r2SCAN gives neutral V$_\text{Zr}$ (site 1 of 2) in Zr$_{3}$Cr$_{2}$N$_{5}$ (space group C2/m) (30-atom cell) a mean outward shift of the defect site's first shell of neighbours of 0.097 Å and a largest shift of a host atom of 0.159 Å.
r²SCAN+SOC predicts that DyCoIn$_{5}$ (space group P4/mmm) has a density of states within about 0.4 eV of the Fermi level of 0.600 states/eV per atom, a largest spin moment on one atom of 4.517 μB and a largest orbital moment on one atom, in size of 1.237 μB.
PBEsol gives a Ti$_{2}$Al$_{3}$(1 1 0) slab (space group P4/m) (17.7 Å film) a density of states within about 0.2 eV of the Fermi level of 0.794 states/eV per atom.
r²SCAN+rVV10 predicts that neutral H$_\text{i}$ in Ni$_{6}$In$_{2}$N (space group P4/mmm) (36-atom cell, from the pure elements) has a defect formation energy of -0.52 eV.
r2SCAN predicts that As$_\text{Ge}$ in SrMg$_{6}$Ge$_{2}$ (space group P4/mmm) (1 in 8) has a density of states within about 0.4 eV of the Fermi level of 0.310 states/eV per atom.
MACE-MPA-0 (machine-learned potential) gives Na2LiBa3SbBi2 (space group Amm2) a bulk modulus of 23 GPa.
WC predicts that a Co$_{2}$Ni$_{3}$(1 1 0) slab (space group I4/mmm) (3.4 Å film) has a work function of 4.52 eV.
r2SCAN predicts that a BaPdIn(10$\bar{1}$0) slab (space group P$\bar{6}$2m) (6.7 Å film) (remark: doubtful) has a density of states within about 0.2 eV of the Fermi level of 0.569 states/eV per atom.